Calculated properties

optB88-vdW//rev-vdW-DF2 predicts that the reaction Ru(C6H6)(chd)* + O* → Ru(cyclo[CH2CHCHCHCHCH])(C6H6)* + OH* on Ru(0001) precovered with 5.0 O per nm² (1.59 nm² cell, chd: 1,3-cyclohexadiene) (remark: the same calculation in rev-vdW-DF2 missed its lab check on clean surfaces' barriers) has an activation energy Ea (reference: reactants adsorbed separately) of 1.54 eV.
optB88-vdW//rev-vdW-DF2 predicts that the reaction MoF6* + H* → MoF5* + HF* on Mo(110) precovered with 5.3 H per nm² (1.12 nm² cell) (remark: the same calculation in rev-vdW-DF2 missed its lab check on clean surfaces' barriers; only an estimate, as no saddle converged; further bonds break past the saddle) has an activation energy Ea (reference: reactants adsorbed separately) of 0.97 eV.